[HSE06] SnSSe, nanosheet: calculated lowest direct bandgap = 1.673 eV
[LDA] KAuO2 (Cmcm): calculated bandgap energy = 1.3 eV
[r2SCAN] Na9Ga4 (Cmcm), -1.5% biaxial strain in the (001) plane: volume per atom = 25 Å³/atom
[PBE+D3(BJ)] TaMo3Se8 (P-6m2), -0.8% biaxial strain in the (0001) plane (remark: doubtful): lattice parameter c = 25.41 Å